Relaxed structures from a DFT study of Cl substituting for Mo at the coincidence interface of tetragonal MoSi2(110) with O-terminated α-quartz SiO2(0001)

They can include metastable forms and reference structures, such as a clean host or a free molecule. Learned potentials proposed many of the starting structures, and made any amorphous part.

A periodic cell (Mo47O84Si129), relaxed in r2SCAN with the first 48 atoms held:
260
Lattice="13.5521 0 0 6.7438 11.755 0 -0.2335 0.089 22.9267" pbc="T T T"
Si 16.516 5.208 0.252
Si 14.206 8.975 0.281
Si 16.353 10.419 0.336
Si 7.395 2.476 0.444
Si 11.933 5.32 0.374
Si 7.378 5.059 0.493
Si 9.69 6.48 0.521
Si 7.354 10.395 0.459
Si 11.919 10.469 0.474
Mo 9.691 11.632 0.635
Si 2.939 2.711 0.666
Mo 9.672 3.852 0.741
Mo 14.16 3.919 0.703
Mo 7.372 7.801 0.739
Mo 16.52 7.82 0.676
Mo 18.681 11.581 0.721
Si 5.207 1.284 0.845
Mo 5.17 3.839 0.82
Si 14.221 6.475 0.783
Mo 11.906 7.844 0.814
Mo 14.148 11.671 0.774
Si 9.551 1.259 0.918
Si 5.196 6.381 0.853
Si 9.777 9.135 0.862
Si 18.684 9.075 0.961
Si 13.561 1.619 1.105
Si 11.735 5.017 20.385
Si 16.52 6.663 20.63
Si 7.005 3.799 20.745
Si 12.997 10.16 20.708
Si 10.858 0.272 20.845
Si 2.146 1.629 20.866
O 11.549 3.495 20.899
Si 7.978 8.313 20.953
O 2.802 5.294 21.49
O 13.618 8.91 21.526
O 2.365 0.235 21.636
O 16.378 7.924 21.607
O 7.434 2.557 21.688
O 6.739 5.064 21.739
O 11.591 6.006 21.662
O 17.234 10.795 21.851
O 12.468 11.173 21.883
O 11.331 1.356 22
O 8.478 7.139 22.009
O 7.2 9.367 21.969
O 1.94 2.75 22.056
Si 11.523 3.014 22.494
Si 4.021 0.57 2.946
Mo 1.791 1.891 2.886
Si 8.567 3.212 2.907
Si 13.04 3.312 2.927
Si 6.294 4.489 2.929
Si 10.799 4.509 2.856
Si 15.303 4.536 2.9
Mo 8.548 5.836 2.937
Si 10.813 7.139 2.94
Si 15.349 7.156 2.923
Si 8.506 8.42 2.937
Si 13.054 8.462 2.916
Si 8.542 11.045 2.895
Si 13.063 11.029 2.904
Si 17.543 11.042 2.889
Si 8.526 0.56 3.009
Mo 6.28 1.899 3.011
Mo 10.825 1.879 2.992
Si 4.039 3.237 2.966
Mo 4.03 5.839 3.01
Mo 13.066 5.849 2.959
Si 6.303 7.126 2.978
Si 17.529 8.43 3.024
Mo 6.287 9.736 3.019
Mo 15.319 9.738 3.009
Mo 10.778 9.753 3.02
Si 13.061 0.483 3.075
Si 5.171 1.258 5.192
Si 9.702 1.27 5.206
Si 14.206 1.272 5.228
Si 2.878 2.56 5.197
Si 7.419 2.564 5.223
Si 11.925 2.568 5.232
Mo 5.151 3.871 5.226
Mo 9.678 3.869 5.206
Mo 14.189 3.859 5.188
Si 7.427 5.18 5.19
Si 11.933 5.181 5.205
Si 16.437 5.183 5.229
Si 5.133 6.476 5.215
Si 9.649 6.467 5.174
Si 14.168 6.481 5.185
Mo 7.405 7.783 5.237
Mo 11.921 7.785 5.215
Mo 16.437 7.784 5.25
Si 9.662 9.1 5.205
Si 14.189 9.107 5.198
Si 18.703 9.098 5.249
Si 11.915 10.397 5.227
Si 16.419 10.389 5.218
Mo 9.632 11.724 5.209
Mo 14.167 11.71 5.236
Si 7.392 10.38 5.253
Mo 18.685 11.705 5.252
Si 4.005 0.601 7.435
Si 10.79 7.143 7.44
Si 8.546 0.627 7.472
Si 13.034 0.621 7.49
Mo 1.752 1.921 7.466
Mo 6.283 1.914 7.462
Mo 10.803 1.954 7.5
Si 4.023 3.228 7.469
Si 8.552 3.231 7.495
Si 6.268 4.522 7.475
Si 10.795 4.523 7.497
Si 15.295 4.516 7.514
Mo 3.998 5.838 7.474
Mo 8.532 5.819 7.471
Mo 13.059 5.833 7.47
Si 6.268 7.134 7.506
Si 15.307 7.157 7.462
Si 8.524 8.429 7.493
Si 13.043 8.453 7.481
Mo 6.253 9.724 7.513
Mo 10.77 9.752 7.456
Mo 15.293 9.769 7.487
Si 8.492 11.045 7.498
Si 13.028 11.071 7.503
Si 17.558 11.061 7.524
Si 13.043 3.214 7.553
Si 17.587 8.468 7.555
Si 5.071 1.307 9.649
Mo 5.125 3.885 9.606
Si 9.709 1.266 9.738
Si 14.091 1.3 9.709
Si 2.856 2.534 9.722
Si 7.347 2.589 9.734
Mo 9.705 3.882 9.714
Si 7.42 5.13 9.716
Si 12.011 5.173 9.75
Si 9.711 6.46 9.668
Si 14.194 6.462 9.711
Mo 7.438 7.746 9.732
Mo 11.944 7.791 9.659
Mo 16.432 7.845 9.72
Si 9.709 9.07 9.729
Mo 9.555 11.708 9.651
Mo 18.649 11.731 9.677
Mo 14.087 11.757 9.704
Mo 14.194 3.844 9.756
Si 2.916 5.208 9.768
Si 5.1 6.463 9.757
Si 14.171 9.157 9.773
Si 7.334 10.383 9.804
Si 11.817 10.408 9.754
Si 16.363 10.483 9.77
Mo 5.12 9.14 10.166
Mo 11.787 2.645 10.628
Si 6.69 0.524 11.941
O 10.166 3.625 11.932
Si 7.699 6.733 11.905
Si 9.083 11.248 11.931
Si 12.354 7.523 11.966
Si 16.672 8.711 11.959
Si 15.054 3.375 12.181
O 5.343 1.262 12.533
O 3.113 2.828 12.549
O 18.273 8.785 12.552
O 9.879 10.038 12.649
O 8.832 5.832 12.661
O 13.69 6.914 12.67
O 13.889 2.312 12.845
O 6.442 6.72 12.971
O 15.785 9.62 12.967
O 7.882 11.576 12.996
Si 9.45 4.401 13.182
O 15.1 4.705 13.15
O 11.433 7.945 13.242
O 7.577 0.162 13.255
Si 4.404 2.287 13.407
Si 5.601 7.925 13.655
Si 13.842 0.969 13.778
Si 14.35 5.959 13.807
Si 10.579 9.194 13.816
O 8.179 3.61 13.899
O 5.473 3.388 13.991
Si 15.259 10.792 13.957
O 12.384 0.395 14.235
O 10.57 4.757 14.312
O 6.691 8.905 14.354
O 11.623 10.209 14.518
O 16.552 11.542 14.539
O 3.737 1.435 14.623
O 15.422 6.868 14.624
O 13.161 5.39 14.721
O 4.522 7.285 14.659
O 9.398 8.584 14.718
Si 6.854 3.57 14.876
O 14.292 10.092 15.048
O 1.064 1.379 15.124
Si 11.187 0.099 15.32
Si 11.717 5.139 15.387
Si 7.942 8.777 15.396
Si 16.734 7.089 15.552
Si 12.787 10.23 15.648
Si 2.539 1.709 15.681
O 6.757 4.964 15.717
O 6.942 2.319 15.929
O 2.596 3.265 16.076
O 10.941 1.441 16.177
O 11.341 6.508 16.173
O 8.023 10.155 16.228
O 7.687 7.446 16.254
O 18.184 10.584 16.32
O 11.911 3.905 16.414
O 16.577 8.436 16.441
O 12.677 11.633 16.425
O 3.388 5.778 16.463
O 12.499 8.948 16.567
O 2.686 0.674 16.903
Si 7.28 6.003 16.855
Si 6.544 1.228 17.075
Si 11.327 2.623 17.204
Si 2.762 4.457 17.15
Si 11.97 7.571 17.22
Si 17.383 9.552 17.317
Si 8.57 11.141 17.389
O 8.607 5.358 17.519
O 14.854 4.809 17.741
O 7.891 0.795 17.887
O 6.106 6.324 17.93
O 13.276 6.947 17.921
O 5.39 1.828 18.045
O 9.988 3.11 17.979
O 12.46 2.045 18.207
O 10.77 7.965 18.234
O 4.923 8.756 18.235
O 16.279 10.406 18.165
O 7.244 11.624 18.165
O 3.778 3.945 18.281
O 9.635 10.361 18.293
Si 9.34 4.448 18.633
Si 14.187 5.901 18.737
Si 15.335 11.51 18.921
Si 5.558 7.439 18.987
Si 13.245 0.928 19.073
Si 4.542 2.765 19.067
Si 10.381 9.236 19.148
O 10.554 5.296 19.302
O 15.379 6.69 19.471
O 8.205 4.053 19.704
O 13.208 5.129 19.751
O 11.743 9.792 19.78
O 14.152 10.814 19.773
O 9.578 0.599 19.918
O 3.437 1.942 19.923
O 4.428 6.744 19.894
O 6.872 7.875 19.864
O 18.903 11.806 19.915
O 0.768 1.67 20.018
O 5.606 3.481 20.03
O 9.332 8.824 20.296

A periodic cell (ClMo46O84Si129), relaxed in r2SCAN with the first 48 atoms held:
260
Lattice="13.5521 0 0 6.7438 11.755 0 -0.2335 0.089 22.9267" pbc="T T T"
Si 16.516 5.208 0.252
Si 14.206 8.975 0.281
Si 16.353 10.419 0.336
Si 7.395 2.476 0.444
Si 11.933 5.32 0.374
Si 7.378 5.059 0.493
Si 9.69 6.48 0.521
Si 7.354 10.395 0.459
Si 11.919 10.469 0.474
Mo 9.691 11.632 0.635
Si 2.939 2.711 0.666
Mo 9.672 3.852 0.741
Mo 14.16 3.919 0.703
Mo 7.372 7.801 0.739
Mo 16.52 7.82 0.676
Mo 18.681 11.581 0.721
Si 5.207 1.284 0.845
Mo 5.17 3.839 0.82
Si 14.221 6.475 0.783
Mo 11.906 7.844 0.814
Mo 14.148 11.671 0.774
Si 9.551 1.259 0.918
Si 5.196 6.381 0.853
Si 9.777 9.135 0.862
Si 18.684 9.075 0.961
Si 13.561 1.619 1.105
Si 11.735 5.017 20.385
Si 16.52 6.663 20.63
Si 7.005 3.799 20.745
Si 12.997 10.16 20.708
Si 10.858 0.272 20.845
Si 2.146 1.629 20.866
O 11.549 3.495 20.899
Si 7.978 8.313 20.953
O 2.802 5.294 21.49
O 13.618 8.91 21.526
O 2.365 0.235 21.636
O 16.378 7.924 21.607
O 7.434 2.557 21.688
O 6.739 5.064 21.739
O 11.591 6.006 21.662
O 17.234 10.795 21.851
O 12.468 11.173 21.883
O 11.331 1.356 22
O 8.478 7.139 22.009
O 7.2 9.367 21.969
O 1.94 2.75 22.056
Si 11.523 3.014 22.494
Si 4.029 0.567 2.94
Mo 1.799 1.889 2.881
Si 8.575 3.209 2.909
Si 13.048 3.311 2.927
Si 6.303 4.487 2.929
Si 10.806 4.507 2.856
Si 15.31 4.533 2.896
Mo 8.556 5.83 2.938
Si 10.819 7.132 2.941
Si 15.353 7.149 2.917
Si 8.514 8.414 2.937
Si 13.058 8.456 2.912
Si 8.55 11.039 2.889
Si 13.068 11.024 2.901
Si 17.549 11.039 2.888
Si 8.533 0.557 3.003
Mo 6.289 1.897 3.006
Mo 10.834 1.879 2.981
Si 4.047 3.234 2.964
Mo 4.035 5.835 3.007
Mo 13.073 5.844 2.959
Si 6.31 7.118 2.978
Si 17.534 8.423 3.016
Mo 6.299 9.731 3.009
Mo 10.785 9.747 3.017
Mo 15.325 9.731 2.995
Si 13.074 0.474 3.063
Si 0.666 1.263 5.208
Si 5.184 1.253 5.183
Si 9.715 1.266 5.2
Si 2.89 2.553 5.189
Si 7.434 2.562 5.219
Si 11.941 2.563 5.218
Mo 5.166 3.865 5.221
Mo 9.695 3.863 5.208
Mo 14.201 3.854 5.19
Si 7.441 5.174 5.199
Si 11.945 5.175 5.216
Si 16.451 5.176 5.226
Si 5.152 6.471 5.217
Si 9.662 6.458 5.186
Si 14.18 6.473 5.185
Mo 7.419 7.766 5.229
Mo 11.933 7.772 5.213
Mo 16.45 7.777 5.242
Si 5.163 9.088 5.218
Si 9.674 9.085 5.202
Si 14.196 9.098 5.177
Si 7.407 10.369 5.249
Si 11.924 10.387 5.22
Si 16.433 10.385 5.198
Mo 9.647 11.716 5.197
Mo 14.177 11.709 5.219
Mo 18.693 11.705 5.223
Si 4.029 0.584 7.415
Si 8.566 0.623 7.447
Mo 1.765 1.909 7.448
Mo 6.291 9.737 7.421
Mo 15.286 9.778 7.433
Si 13.05 0.593 7.476
Mo 6.302 1.907 7.455
Mo 10.821 1.927 7.475
Si 4.045 3.22 7.456
Si 8.576 3.224 7.498
Si 13.068 3.212 7.526
Si 6.289 4.516 7.485
Si 10.82 4.497 7.539
Si 15.324 4.512 7.522
Mo 4.029 5.811 7.464
Mo 8.556 5.802 7.485
Mo 13.085 5.815 7.483
Si 10.815 7.118 7.458
Si 6.277 7.151 7.54
Si 15.34 7.163 7.469
Si 8.532 8.41 7.5
Si 13.062 8.438 7.471
Si 17.585 8.457 7.508
Mo 10.793 9.729 7.45
Si 8.516 11.029 7.469
Si 17.596 11.049 7.503
Si 13.037 11.056 7.479
Si 5.112 1.256 9.631
Si 2.919 2.444 9.637
Mo 5.131 3.841 9.619
Si 16.318 10.48 9.637
Mo 9.592 11.67 9.626
Si 14.133 1.244 9.664
Si 9.745 1.291 9.699
Si 7.364 2.572 9.729
Si 7.434 5.109 9.732
Si 9.697 6.462 9.696
Si 14.265 6.542 9.701
Mo 11.981 7.765 9.673
Mo 16.505 7.91 9.667
Si 9.729 9.06 9.743
Si 14.197 9.153 9.723
Si 7.388 10.302 9.674
Si 11.851 10.382 9.745
Mo 18.665 11.702 9.708
Mo 14.107 11.751 9.672
Mo 14.31 3.829 9.785
Mo 9.731 3.865 9.774
Si 12.056 5.09 9.768
Si 2.962 5.298 9.75
Si 5.14 6.441 9.759
Mo 7.454 7.704 9.752
Mo 11.975 2.471 10.742
Si 2.133 3.956 11.841
Si 6.798 0.562 11.923
O 10.07 3.662 11.914
Si 16.93 8.995 11.934
Si 8.957 11.352 11.9
Si 7.682 6.718 11.976
Si 12.373 7.583 12.006
Cl 18.372 10.785 11.98
O 3.6 3.266 12.296
O 5.452 1.301 12.515
O 12.538 1.98 12.553
O 8.86 5.879 12.725
O 0.903 0.051 12.757
O 13.678 6.993 12.791
O 15.731 9.684 12.821
O 9.684 10.224 12.8
O 6.397 6.53 12.995
O 17.92 8.266 12.986
O 15.346 4.905 13.112
O 7.724 0.283 13.229
Si 9.509 4.446 13.211
O 11.398 8.128 13.183
Si 4.571 2.418 13.316
Si 13.438 1.069 13.548
Si 5.553 7.63 13.843
Si 10.488 9.297 13.834
Si 14.457 6.043 13.856
Si 15.283 10.794 13.905
O 5.64 3.39 14.034
O 8.322 3.644 14.039
O 10.734 4.817 14.22
O 3.575 1.649 14.335
O 6.655 8.727 14.342
O 14.468 1.96 14.449
O 12.48 0.247 14.57
O 11.512 10.28 14.6
O 16.579 11.393 14.639
O 15.53 6.927 14.684
O 9.365 8.562 14.719
O 13.332 5.325 14.758
O 14.216 10.097 14.896
Si 6.978 3.551 14.96
O 4.739 6.962 15.064
Si 2.288 1.876 15.311
Si 11.836 5.123 15.36
Si 7.898 8.689 15.393
Si 17.902 11.794 15.476
Si 12.774 10.231 15.618
Si 16.797 7.037 15.699
O 6.781 4.91 15.811
O 7.022 2.282 15.982
O 2.457 3.307 16.017
O 11.441 6.492 16.144
O 10.832 1.428 16.229
O 7.707 7.38 16.286
O 7.89 10.037 16.261
O 2.288 0.662 16.381
O 11.915 3.867 16.375
O 12.718 11.611 16.438
O 16.628 8.44 16.489
O 12.59 8.918 16.518
O 18.185 10.601 16.538
O 3.232 5.777 16.682
Si 7.289 5.969 16.917
Si 6.59 1.19 17.105
Si 11.32 2.615 17.203
Si 2.651 4.379 17.201
Si 11.995 7.585 17.204
Si 8.498 11.153 17.246
Si 17.387 9.512 17.441
O 8.636 5.357 17.56
O 14.76 4.698 17.845
O 7.941 0.756 17.897
O 10.021 3.122 18.026
O 6.113 6.275 17.985
O 13.249 6.943 17.986
O 5.426 1.761 18.081
O 10.756 8.066 18.14
O 9.708 10.524 18.135
O 12.48 2.033 18.175
O 3.723 3.803 18.242
O 7.274 11.631 18.174
O 4.923 8.709 18.34
O 16.258 10.319 18.295
Si 9.364 4.453 18.666
Si 14.175 5.887 18.777
Si 5.563 7.38 19.042
Si 15.345 11.489 18.962
Si 13.254 0.928 19.065
Si 4.558 2.713 19.071
Si 10.353 9.344 19.056
O 10.577 5.328 19.3
O 15.396 6.685 19.455
O 8.237 4.058 19.743
O 13.229 5.14 19.832
O 11.712 9.823 19.782
O 14.138 10.837 19.799
O 9.575 0.612 19.938
O 4.438 6.676 19.937
O 6.863 7.808 19.92
O 18.903 11.816 19.911
O 0.773 1.68 20.013
O 3.469 1.9 19.957
O 5.618 3.492 19.995
O 9.242 8.907 20.162

A slab (ClMo46O84Si129, net moment 1.7 μB), relaxed in r2SCAN with the first 48 atoms held:
260
Lattice="13.5521 0 0 6.7438 11.755 0 0 0 35.76" pbc="T T F"
Si 11.735 5.017 15.068
Si 16.52 6.663 15.313
Si 7.005 3.799 15.428
Si 12.997 10.16 15.391
Si 10.858 0.272 15.528
Si 2.146 1.629 15.549
O 11.549 3.495 15.582
Si 7.978 8.313 15.636
O 16.354 5.294 16.173
O 13.618 8.91 16.209
O 2.365 0.235 16.319
O 11.591 6.006 16.345
O 16.378 7.924 16.29
O 7.434 2.557 16.372
O 6.739 5.064 16.422
O 17.234 10.795 16.534
O 12.468 11.173 16.567
O 11.331 1.356 16.683
O 1.94 2.75 16.739
O 8.478 7.139 16.692
O 7.2 9.367 16.652
Si 11.523 3.014 17.177
Si 16.282 5.297 17.862
Si 13.972 9.064 17.891
Si 16.12 10.508 17.946
Si 11.7 5.409 17.984
Si 7.162 2.565 18.054
Si 7.144 5.148 18.103
Si 9.457 6.569 18.131
Si 7.121 10.484 18.069
Si 11.685 10.558 18.084
Mo 9.457 11.721 18.245
Si 2.705 2.8 18.276
Mo 13.926 4.008 18.313
Mo 7.139 7.89 18.349
Mo 16.287 7.909 18.286
Mo 18.447 11.67 18.331
Mo 7.171 0.005 18.384
Mo 4.936 3.928 18.43
Mo 9.439 3.941 18.351
Si 13.987 6.564 18.393
Mo 11.673 7.933 18.424
Si 9.317 1.348 18.528
Si 4.974 1.372 18.454
Si 4.962 6.47 18.463
Si 9.544 9.224 18.472
Si 18.451 9.164 18.571
Si 13.327 1.708 18.715
O 4.02 2.939 6.503
O 4.986 1.683 6.691
O 5.432 7.737 6.85
O 13.78 0.621 6.864
O 8.918 5.309 6.887
O 11.011 8.505 6.965
O 15.116 11.374 7.11
O 15.073 5.351 7.188
O 7.628 11.166 7.713
Si 4.433 2.477 7.997
O 8.365 6.202 8.114
O 17.594 9.542 8.065
O 11.45 7.614 8.235
O 15.632 4.367 8.333
Si 5.093 8.262 8.332
Si 9.086 4.775 8.404
O 16.235 9.174 8.429
Si 13.546 0.544 8.461
Si 10.577 8.974 8.452
Si 15.376 10.634 8.485
Si 14.601 5.571 8.723
O 5.467 3.34 8.872
O 3.415 1.7 8.965
O 8.161 3.583 8.967
O 9.074 8.889 8.96
O 12.119 0.21 9.078
O 10.516 4.702 9.111
O 6.394 8.836 9.109
O 13.121 5.207 9.18
O 11.344 10.194 9.184
O 4.346 7.207 9.311
O 14.041 10.124 9.265
O 14.307 1.575 9.437
O 16.226 11.608 9.483
O 15.196 6.768 9.618
Si 6.767 3.546 9.798
Si 7.782 8.753 9.908
Si 11.769 5.09 10.046
Si 2.239 1.771 10.06
Si 12.687 10.22 10.106
Si 10.924 0.046 10.151
Si 16.657 7.013 10.31
O 6.63 4.959 10.569
O 7.829 7.364 10.735
O 6.849 2.326 10.848
O 2.297 3.21 10.775
O 11.476 6.482 10.825
O 7.868 10.002 10.945
O 10.853 1.418 10.997
O 12.666 11.581 10.987
O 2.452 0.579 11.142
O 11.971 3.877 11.106
O 3.409 5.646 11.137
O 12.58 8.936 11.087
O 17.998 10.538 11.129
O 16.55 8.272 11.332
Si 7.288 6.072 11.529
Si 6.499 1.087 11.809
Si 2.721 4.361 11.815
Si 12.041 7.619 11.83
Si 11.324 2.637 11.918
Si 8.501 11.105 11.929
Si 17.297 9.469 12.123
O 8.596 5.427 12.243
O 14.881 4.82 12.503
O 7.883 0.678 12.56
O 6.134 6.495 12.578
O 13.294 7.009 12.64
O 10.002 3.183 12.689
O 3.8 3.75 12.841
O 10.806 8.067 12.798
O 7.253 11.658 12.807
O 5.364 1.556 12.877
O 12.453 2.072 12.941
O 9.652 10.466 12.88
O 16.198 10.277 13.007
O 18.446 8.816 13.077
Si 9.337 4.506 13.334
Si 14.187 5.936 13.437
Si 15.33 11.477 13.645
Si 13.249 0.924 13.745
Si 4.569 2.667 13.743
Si 5.539 7.47 13.714
Si 10.366 9.303 13.742
O 10.549 5.351 14.017
O 15.357 6.734 14.196
O 8.23 4.089 14.431
O 13.206 5.15 14.447
O 11.713 9.811 14.478
O 14.146 10.862 14.539
O 12.171 0.048 14.615
O 9.581 0.607 14.607
O 4.424 6.691 14.582
O 6.829 7.838 14.638
O 14.325 1.654 14.71
O 3.458 1.942 14.671
O 5.636 3.469 14.653
O 9.278 8.839 14.868
Mo 1.566 1.972 20.507
Si 8.338 3.29 20.513
Si 12.816 3.396 20.537
Si 6.065 4.567 20.542
Si 10.572 4.593 20.461
Si 15.076 4.617 20.508
Mo 8.318 5.918 20.549
Si 10.585 7.222 20.543
Si 15.122 7.237 20.523
Si 8.281 8.504 20.544
Si 12.828 8.547 20.52
Si 8.318 11.128 20.505
Si 12.835 11.111 20.511
Si 17.318 11.129 20.501
Si 8.299 0.646 20.618
Si 3.796 0.655 20.56
Mo 6.054 1.975 20.628
Mo 10.6 1.963 20.601
Si 3.812 3.316 20.575
Mo 3.801 5.921 20.62
Mo 12.839 5.933 20.57
Si 6.077 7.207 20.584
Si 17.305 8.514 20.625
Mo 6.066 9.82 20.627
Mo 10.553 9.838 20.636
Mo 15.095 9.824 20.62
Si 12.842 0.569 20.684
Mo 2.672 0.044 22.843
Si 4.946 1.337 22.817
Si 9.482 1.348 22.823
Si 13.988 1.352 22.841
Si 2.66 2.639 22.811
Si 7.189 2.634 22.839
Si 11.713 2.649 22.834
Mo 4.928 3.941 22.84
Mo 9.452 3.95 22.809
Mo 13.967 3.939 22.814
Si 7.202 5.255 22.794
Si 11.707 5.26 22.803
Si 16.22 5.252 22.835
Si 4.917 6.549 22.809
Si 9.427 6.546 22.772
Si 13.947 6.56 22.769
Mo 11.7 7.867 22.825
Mo 16.222 7.868 22.848
Si 9.442 9.176 22.813
Si 13.966 9.186 22.796
Si 18.491 9.18 22.839
Si 11.697 10.48 22.843
Si 16.206 10.474 22.81
Mo 7.202 0.031 22.859
Mo 11.735 0.027 22.86
Mo 7.182 7.865 22.851
Si 7.179 10.466 22.857
Mo 10.561 1.986 25.045
Si 10.595 7.212 25.048
Si 15.106 7.242 25.014
Si 3.79 0.662 25.081
Si 8.309 0.68 25.084
Si 12.823 0.707 25.146
Mo 1.555 1.995 25.086
Mo 6.044 1.987 25.119
Si 3.798 3.294 25.145
Si 8.322 3.313 25.088
Si 6.024 4.572 25.059
Si 10.55 4.559 25.076
Si 15.083 4.602 25.127
Mo 3.797 5.899 25.06
Mo 8.312 5.9 25.059
Mo 12.846 5.924 25.065
Si 6.045 7.204 25.123
Si 8.311 8.488 25.1
Si 12.821 8.524 25.079
Si 17.382 8.533 25.095
Mo 6.044 9.806 25.125
Mo 10.563 9.816 25.076
Mo 15.092 9.832 25.09
Si 8.293 11.129 25.112
Si 12.826 11.143 25.145
Si 17.374 11.143 25.108
Si 12.819 3.32 25.212
Si 13.815 1.664 27.248
Si 7.108 5.176 27.211
Si 11.65 5.182 27.178
Si 14.011 6.71 27.228
Mo 16.257 7.993 27.234
Mo 7.216 0.062 27.311
Si 9.466 1.442 27.267
Si 7.222 2.648 27.336
Mo 9.352 4.064 27.314
Si 16.225 5.471 27.301
Si 9.493 6.621 27.256
Mo 7.175 7.74 27.31
Mo 11.746 7.817 27.272
Si 13.953 9.261 27.347
Si 16.216 10.663 27.27
Mo 9.342 11.709 27.288
Mo 11.764 0.024 27.374
Si 4.884 1.166 27.355
Si 2.627 2.446 27.362
Mo 4.885 3.894 27.375
Mo 14.023 4.152 27.409
Si 4.891 6.55 27.397
Si 9.517 9.136 27.355
Si 7.207 10.237 27.367
Si 11.625 10.411 27.384
Mo 18.421 9.212 27.66
Si 0.501 0.139 29
Si 2.712 3.979 29.052
Si 8.294 5.863 29.114
Si 12.774 5.941 29.068
Cl 10.632 1.615 29.171
Si 5.946 2.097 29.211
Si 15.567 9.449 29.232
